Computed values

* TaNiCo4 [F-43m]: r2SCAN total magnetic moment per atom 1.04 Bohr magnetons per atom
* VInSbF6 [P3]: LDA total magnetic moment per atom 0.33 Bohr magnetons per atom